First-principles data

formula, space group, case, theory, result
CaSeO₄·2H₂O, "C2/c, #15", -, r²SCAN+rVV10, mean phonon frequency ⟨ω⟩ for Ca atoms 212 cm-1; mean phonon frequency ⟨ω⟩ for H atoms 1670 cm-1; mean phonon frequency ⟨ω⟩ for Se atoms 338 cm-1; mean phonon frequency ⟨ω⟩ for O atoms 419 cm-1
HoMgIn, P-62m, -, HSE06, σ/τ at zero doping and T = 300 K 79 ×10¹⁸ per Ω m s; σ/τ at zero doping and T = 600 K 79 ×10¹⁸ per Ω m s; σ/τ at zero doping and T = 900 K 79 ×10¹⁸ per Ω m s
Mg₂NiTa₂O₈, "C2/c, #15", calculated at 600 K, r²SCAN+U, lattice thermal conductivity (kL) 3.0 W/(m K); isotope-pure lattice thermal conductivity (LTC) 3.0 W/(m K); κL at 100 nm grain size 2.5 W/(m K); phonon thermal diffusivity Dph 0.87 mm²/s; isochoric heat capacity per unit volume 3.47 MJ/(m³ K); specific-heat-weighted anharmonic phonon linewidth in percent of frequency 3.7
defect chalcopyrite cadmium aluminum selenide, "I4̄, #82", -, r²SCAN+rVV10 and r²SCAN, ν of the strongest IR band 337 cm-1; absolute infrared intensity of the most intense band 614 km/mol; sum of IR intensities 2036 km/mol; frequency of the highest polar LO mode 400 cm-1
ordered W₀.₇₅Mo₀.₂₅Te₀.₅Se₁.₅, "P6̄m2, #187", -, r²SCAN+rVV10, mean phonon frequency ⟨ω⟩ for W atoms 159 cm-1; mean phonon frequency ⟨ω⟩ for Mo atoms 226 cm-1; mean phonon frequency ⟨ω⟩ for Te atoms 153 cm-1; mean phonon frequency ⟨ω⟩ for Se atoms 193 cm-1
indium oxyfluoride, "Fddd, #70", O 1s core electrons, HSE06, binding energy relative to the valence band maximum 526.71 eV
Ba₂LuIrO₆, "Fm3̄m, #225", -, r²SCAN, volume magnetization μ0M 0.16 T; DOS spin polarization at EF -100 %
SrAg2Se2, P-3m1, holes, HSE06 + SOC, peak relaxation-time-normalized power factor at room temperature 8.1 ×10¹⁰ W/(m K² s); peak relaxation-time-normalized power factor at 600 K 27 ×10¹⁰ W/(m K² s); peak relaxation-time-normalized power factor at 900 K 52 ×10¹⁰ W/(m K² s)